Computed values

Within r2SCAN, trigonal Sc6MgSi2S14 in P3, #143 is found to have an E_f of -1.7 eV per atom.